formula, space group, system, theory, defect formation energy [eV]
ordered Mg0.125Zn0.875O, R3m, "neutral V_O defect (site 2 of 8), pure-element reservoirs, 48-atom supercell", HSE06 hybrid DFT, 4.02